Calculated properties

crystal  symmetry  functional  calculated band gap E_g [eV]
monoclinic C4H8Cl4N3O2P3  Cc, No. 9  r²SCAN+rVV10  4.70